First-principles data

rutile vanadium dioxide (space group P4₂/mnm, no. 136), neutral Va_O, 24-atom cell by LDA (remark: doubtful) -> net spin magnetisation per cell 2.983 μ_B
Hg₂SeTe(11-20) surface (space group P3m1, no. 156), 8.9 Å film by LDA -> calculated band gap 0.7 eV
Ga₅PAs₄ (space group Cm, no. 8), In_Ga (site 3 of 5), 1 in 15 by PBEsol -> substitution energy 0.4 eV
WC-type niobium nitride(11-20) surface (space group P-6m2, no. 187), 10.4 Å film by PBE -> mean distance to the closest neighbouring atom 2.167 Å, film thickness measured between the outermost atomic centers 8.675 Å, min. internuclear distance 2.055 Å
CdPtHf₄(100) surface (space group C2/m, no. 12), 5.8 Å film by PBE -> density of electronic states g(E) within roughly 0.2 eV on either side of the Fermi level 2.126 states/eV per atom
SnSi₃Ge₄ (space group Pmm2, no. 25), C_Ge (next to 2 Si and 2 Sn), 1 in 16 by PBEsol -> cell length a 3.971 Å, unit-cell parameter b 7.910 Å, unit cell dimension c 5.630 Å, average nearest-neighbor distance at the 4-coordinate dopant site 2.108 Å, relative variation of the volume per atom -3.814 %
zirconium disulfide(100) surface (space group Pca2₁, no. 29), 6.4 Å film by LDA -> calculated min. direct gap 1.242 eV
AlIn₄PAs₄(11-20) surface (space group R3m, no. 160), 6.4 Å film by PBE+D3 -> CBM depth below vacuum 4.4 eV
Fe2Co5 (space group C2/m), (100) surface, 11.8 Å film by PBE -> magnetic moment per atom 2.0 μB per atom
In₃AsSb₂(11-20) surface (space group P3m1, no. 156), 4.5 Å film by PBEsol -> CBM depth below vacuum 3.7 eV
CdMg₂O₃(010) surface (space group Immm, no. 71), 8.9 Å film by rVV10 -> calculated band gap 1.8 eV
CuPt-ordered AlInP₂(11-20) surface (space group R3m, no. 160), 6.1 Å film by PBE+D3 -> CBM depth below vacuum 4.7 eV
fluorite-type platinum dialuminide (space group Fm-3m, no. 225) by PBE -> cell length a 5.945 Å, density ρ 7.874 g/cm3, mean distance to the closest neighbouring atom 2.574 Å, min. internuclear distance 2.574 Å; vs experiment: a = 5.922 Å (cubic), density 7.963 g/cm³ (X-ray)
B2 rubidium iodide by PBE -> cell length a 4.485 Å
MoWSSe₃ (space group Cm, no. 8), 2D sheet, 1 layer by optB88-vdW (remark: doubtful) -> IP 5.5 eV
beta-HGaO2 (space group Pmn21), Mg substituting for Ga, 1 in 8 by LDA (remark: doubtful: it includes the strain energy of another functional's geometry) -> substitution energy 0.6 eV